Computed values

At the r2SCAN level, Sc₂NiAs (space group #38) (remark: without LO-TO splitting) shows a highest optical phonon frequency at Γ of 257 1/cm.
According to r2SCAN, Hg₄S₂SeTe (space group #115) has a softest optical mode frequency at q = 0 (negative if unstable) of 10.37 1/cm.
According to PET-OMAD-S (machine-learned potential), Ti2NbMoN4 (space group P-6m2) (remark: without LO-TO splitting) has a highest optical phonon frequency at Γ of 604 1/cm.
According to PET-MAD-S 1.6+D3(BJ) (machine-learned potential), CdI2-type HfS₂ has an average lattice thermal conductivity at 300 K of 12.12 W/mK, a κL (⊥ c, 300 K) of 17.22 W/mK, a c-axis phonon thermal conductivity κph at T = 300 K of 1.928 W/mK and an orientation-averaged phonon thermal conductivity at 300 K for isotopically pure material of 12.23 W/mK.
At the rVV10 level, Sn₂NbTe₆ (space group #12) shows a bulk modulus B of 35 GPa.
According to PBEsol, Rb₂PN₅ (space group #69) (remark: doubtful) has a harmonic average of the effective mass of holes over crystal directions of 2.326 m₀.
According to HSE06, Ca4N2ClI (space group R-3m) has a theoretical minimum direct band gap of 3.534 eV.
According to LDA, InAl₃As₂Sb₂ (space group #160) (-3% biaxial strain in the (0001) plane) has a strain energy Es of 20.63 meV per atom and a half-trace of the in-plane stress tensor (compression negative) of -4.310 GPa.
According to DSH, SrCdBiF (space group #129) has a theoretical minimum direct band gap of 1.095 eV.
At the PBEsol level, RbAgBr2 (space group P4/nmm) (remark: without LO-TO splitting) shows a highest optical phonon frequency at Γ of 170 1/cm.
At the r2SCAN level, BaMg₂O₃ (space group #71) (+0.8% biaxial strain in the (100) plane) shows a strain energy Es of 0.780 meV per atom and a half-trace of the in-plane stress tensor (compression negative) of 1.392 GPa.
According to r2SCAN+D3(BJ), Pt₅S₃Se₅Te₂ (space group #156) (-3% biaxial strain in the (0001) plane) has a theoretical bandgap energy of 0.0 eV.
According to rMS-RPBEl, In₄AlPSb₄ (space group #160) (remark: doubtful: it includes the strain energy of another functional's geometry) has a formation energy per atom of -0.1 eV/atom.
According to HSE06, Rb₂CuAuO₄ (space group #38) (remark: without LO-TO splitting) has a highest optical phonon frequency at Γ of 663 1/cm.
According to rVV10, PdPtSn₂S₈ (space group #2) (+1.2% biaxial strain in the (100) plane) has a softest optical mode frequency at q = 0 (negative if unstable) of 69.63 1/cm.
According to HSE06+D3, 3R-MoSe₂ (space group #160) (-1% uniaxial strain along [11-20]) has a mean lateral strain ε_lat of 0.214 %.
According to HSE06, InGa₃NSb₃ (space group #156) has a theoretical bandgap energy of 0.0 eV.
At the PBEsol level, Cs₂SrCdCl₆ (space group #225) shows a bulk modulus B of 29 GPa.
According to r2SCAN+D3(BJ), LaOH (space group #166) (on the lattice of AcOH) has a softest optical mode frequency at q = 0 (negative if unstable) of 89.94 1/cm, an ε∞ (isotropic average) of 4.236, an orientationally averaged refractive index in the long-wavelength limit of 2.058 and a refractive index difference ne − no of -0.005.
At the PBEsol level, AgMgVSO₃ (space group #1) shows a mean atomic volume of 17 A^3/atom.
At the HSE06 level, Ba₂Al₃Si (space group #187) (on the lattice of Ba2Ga3Si) shows an electronic density of states near the Fermi level (within about 0.2 eV) of 0.498 states/eV per atom.
At the PET-OMat-S+D3(BJ) (machine-learned potential) level, In₃GaAlN₅ (space group #8) shows a softest optical mode frequency at q = 0 (negative if unstable) of 85.08 1/cm.
At the PET-MAD-S 1.6 (machine-learned potential) level, CdZn3Hg2S5Se (space group Cm) shows a mean atomic volume of 23 A^3/atom.
According to LDA, Hf₂ZrSSe₅ (space group #8) (-1% biaxial strain in the (001) plane) has a theoretical bandgap energy of 0.2 eV.
At the MACE-MPA-0 (machine-learned potential) level, YScGe₂O₇ (space group #5) shows a formation energy per atom of -2.7 eV/atom.
At the SevenNet-0 (machine-learned potential) level, YCO₃F (space group #189) shows a mean atomic volume of 11 A^3/atom.
According to r2SCAN, Ca₂LaTaO₆ (space group #148) has a low-frequency dielectric constant of 29. In experiments on Ca(La0.5Ta0.5)O3 (alloy, perovskite, P21/c), the static permittivity is 23 (ceramic, microwave frequency).
According to r2SCAN, YNb₃Al₈ (space group #160) has a phonon-limited basal-plane resistivity at 300 K of 56.51 uOhm cm, a c-axis electron-phonon resistivity at 300 K of 75.53 uOhm cm, a λep of 0.492 and an electron mean free path at 300 K of 4.430 nm.
At the PBEsol level, AuCuF₆ (space group #148) shows a bulk modulus B of 26 GPa.
At the PET-OMAD-S (machine-learned potential) level, SrLa2Hg3 (space group P4/mmm) shows a formation energy per atom of -0.6 eV/atom.
According to PBEsol+DMFT, BaRh2GaAs (space group I4mm) has a largest local d moment surviving at long times in the paramagnet of 0.038 μB, a max. instantaneous d moment of 1.172 μB and a QP mass enhancement of 1.069.
According to PBEsol, SrInZn₂Ga (space group #44) has an electronic density of states near the Fermi level (within about 0.2 eV) of 0.346 states/eV per atom, a G_Hill of 32.96 GPa, an isotropic Young's modulus in the Voigt–Reuss–Hill (VRH) scheme of 82.70 GPa, a direction-averaged Drude plasma frequency of 5.674 eV, a bulk resistivity × MFP, directional mean of 13.76 10⁻¹⁶ Ω m² and a ν (Hill average) of 0.255.